{"formula": "Sr3Au4Cu2", "sg": "C2/m", "case": "(110) surface, 8.3 Å film", "xc": "r2SCAN meta-GGA", "E_surf [J/m^2]": 0.83}
{"formula": "Mg₂NiO₄", "sg": "Imma", "case": "Pt_{Ni} defect, 1/4 substitution", "xc": "r²SCAN+rVV10", "ΔE_sub [eV]": 0.53}
{"formula": "InAlSe3", "case": "As substituting for Se (next to 3 Al) in a sheet, 2.78% As", "xc": "HSE06 hybrid DFT", "remark": "doubtful: the k-mesh, or the interpolation on it, may be too coarse", "calculated widest band gap in the vicinity of the Fermi level [eV]": 2.072}
{"formula": "ZrTi2Co6P6", "sg": "Fmmm", "xc": "PBEsol+DMFT", "calculated Eg [eV]": 0.00}
{"formula": "AuCu5Zn2", "sg": "Pbam", "case": "neutral Cu vacancy (site 2 of 3), 32-atom cell, from the pure elements", "xc": "rMS-RPBEl", "remark": "doubtful: it includes the strain energy of another functional's geometry", "defect formation energy [eV]": 0.86}
{"formula": "Hf₅Co₂Pt", "sg": "Fmmm", "case": "Cu_{Co} defect, 1/8 substitution", "xc": "DFT (PBEsol)", "ΔE_sub [eV]": 0.67}
{"formula": "Zr₅NbC₅", "sg": "C2/m", "case": "Na_{Zr} defect (site 1 of 3), 1/15 substitution", "xc": "r²SCAN+D3(BJ)-ATM", "remark": "doubtful: it includes the strain energy of another functional's geometry", "ΔE_sub [eV]": 3.57}
{"formula": "chalcopyrite copper aluminium disulphide", "case": "Se_{Al} defect, 1/8 substitution", "xc": "HSE06 hybrid DFT", "remark": "doubtful: a hybrid seldom loses a moment, so this one has probably kept a false state from its start", "calculated widest band gap in the vicinity of the Fermi level [eV]": 1.333, "calculated HOMO-LUMO gap [eV]": 0.000, "total magnetization of the cell [μB]": 0.000, "largest local spin magnetic moment μ_spin [μB]": 0.000, "experiment": "undoped CuAlS2 (chalcopyrite, I-42d): band gap 3.5 eV (298 K)"}
{"formula": "K₂Zn₃O₄", "sg": "C2/c", "case": "V_{Zn}× defect (site 1 of 2), 36-site supercell, all Δμ = 0 relative to the elemental phases", "xc": "MACE-MPA-0 (machine-learned potential)", "defect formation energy [eV]": 3.11}
{"formula": "TaAl(101̄0) surface", "sg": "P6₃/mmc", "case": "d_slab = 12.6 Å", "xc": "HISS", "calculated Eg [eV]": 0.00, "experiment": "bulk TaAl (phase not stated): band gap 0 eV (metallic, no gap)"}
{"formula": "Pb2CdSnTe4", "sg": "P4mm", "case": "neutral Sn-on-Pb antisite (site 2 of 2), 32-atom cell", "xc": "AM05", "electronic density of states near the Fermi level (within about 0.4 eV) [states/eV per atom]": 0.189}
{"formula": "Nb₄GaSb₂(1 0 1) surface", "sg": "I4/mcm", "case": "d_slab = 4.5 Å", "xc": "DFT (PBEsol)", "electronic density of states near the Fermi level (within about 0.2 eV) [states/eV per atom]": 0.608}
{"formula": "PdAl₃", "sg": "P2₁/m", "case": "Cd_{Al} defect (3-fold site), 2.08% Cd substitution", "xc": "DFT (PBEsol)", "electronic density of states near the Fermi level (within about 0.4 eV) [states/eV per atom]": 0.266}
{"formula": "ZrNiInSe3", "sg": "Cmcm", "case": "Mn substituting for Ni, 1 in 6", "xc": "DFT (PBEsol)", "electronic density of states near the Fermi level (within about 0.4 eV) [states/eV per atom]": 0.458, "spin polarization P close to the Fermi level [%]": 8.76, "total magnetization of the cell [μB]": 3.285, "largest local spin magnetic moment μ_spin [μB]": 3.367}
{"formula": "Ca6SnO8", "sg": "Fm-3m", "case": "Bi substituting for Sn, 1 in 4", "xc": "DFT (PBEsol)", "total magnetization of the cell [μB]": 0.998, "largest local spin magnetic moment μ_spin [μB]": 0.172}
{"formula": "BaRhAl₆", "sg": "P4/mmm", "case": "Tl_{Al} defect (next to 5 Al), 1/24 substitution", "xc": "r2SCAN meta-GGA", "length of lattice vector a [Å]": 4.377, "lattice constant c [Å]": 8.648, "mean distance between the dopant and its 5 nearest neighbours [Å]": 2.825, "relative change in mean atomic volume [%]": 1.170}
{"formula": "ilmenite cadmium metastannate", "case": "Br_{O} defect, 1/24 substitution", "xc": "SevenNet-0+D3(BJ) (machine-learned potential)", "ΔE_sub [eV]": 2.75}
{"formula": "ordered W₀.₇₅Mo₀.₂₅Se₀.₇₅Te₁.₂₅", "sg": "Cm", "case": "V_{Te}× defect (site 2 of 5), 24-site supercell, all Δμ = 0 relative to the elemental phases", "xc": "HSE06 hybrid DFT", "remark": "doubtful: it includes the strain energy of another functional's geometry", "defect formation energy [eV]": 2.81}
{"formula": "ordered Cd₀.₄Hg₀.₂Zn₀.₄Te", "sg": "Cm", "case": "V_{Cd}× defect (site 2 of 2), 30-site supercell, all Δμ = 0 relative to the elemental phases", "xc": "optB86b-vdW", "remark": "doubtful: it includes the strain energy of another functional's geometry", "defect formation energy [eV]": 1.76}
{"formula": "ordered Rb₁.₅Na₀.₅WO₄", "sg": "P3̄m1", "case": "S_{O} defect (2-fold site), 1/24 substitution", "xc": "r²SCAN+rVV10", "ΔE_sub [eV]": 2.33}
{"formula": "Sr₃Zn₂Sn₄", "sg": "C2/m", "xc": "DFT (PBEsol)", "remark": "without LO-TO splitting", "ω_max(Γ) [cm^-1]": 167}
{"formula": "SrMg₂PtGa", "sg": "I4mm", "xc": "HISS+SOC", "electronic density of states near the Fermi level (within about 0.2 eV) [states/eV per atom]": 0.422}
{"formula": "Fe₂CoB₂(1 0 1) surface", "sg": "P4/mbm", "case": "d_slab = 6.3 Å", "xc": "r2SCAN meta-GGA", "calculated Eg [eV]": 0.00}
{"formula": "LaYRu₂Zn", "sg": "Imm2", "case": "Ru_{La}× defect, 30-atom supercell", "xc": "r2SCAN meta-GGA", "mean radial displacement of the defect's first coordination shell (positive outward) [Å]": -0.127, "largest host-atom relaxation distance [Å]": 0.742}